DFT results

M06 predicts that ordered BeSe0.25Te0.75 (space group No. 115) (at p = 6 GPa) has a theoretical lowest direct band-gap energy E_dir of 3.332 eV.